DFT results

## ZrSc3N3 in I-43m, cubic
r²SCAN results
magnetic moment: 0.0 μB per atom

## Sr4BaO5 in R-3m, rhombohedral
HSE results
magnetic moment: 0.0 μB per atom